Computed values

compound	space group	theory	remark	energy of mixing ΔE<sub>mix</sub> (reference states: RbLiZnO<sub>2</sub> and CsLiZnO<sub>2</sub>, both in space group I-4m2) [meV/atom]
orthorhombic CsRbLi<sub>2</sub>Zn<sub>2</sub>O<sub>4</sub>	C222, No. 21	DFT-HSE06	doubtful: it includes the strain energy of another functional's geometry	1.180